reaction of BI(CH$_{3}$)$_{2}$ with HI to form BI$_{2}$CH$_{3}$ and CH$_{4}$ in the gas phase by ωB97X-D3(BJ) => new B–I bond length in the first product 2.11 Å, Mayer bond order (MBO) of the newly formed B–I bond in the first product 1.31, Hirshfeld charge of B in the first product 0.09 e, H-C bond length in the second product (bond formed by the reaction) 1.10 Å, H–C Mayer bond order in the second product (new bond) 1.00